(110) Gd2Cu2In surface [P4/mbm], outermost layer a half-occupied layer of Gd, subsurface Cu by r2SCAN → work function 3.55 eV
(0001) InGeTe2 surface [R-3m], outermost layer a half-occupied layer of In, subsurface Te by r²SCAN+rVV10 → surface energy γ 0.40 J m-2
chalcopyrite CdGeAs2 [I-42d], Ni on Ge's site by r²SCAN+rVV10 with HSE06 band edges → (0/1−) CTL above the VBM 0.30 eV, (0/1−) CTL below the CBM 0.22 eV
GaP, In dopant on a Ga site (InGa) by HSE06 → M_tot (q = 0) 0 μB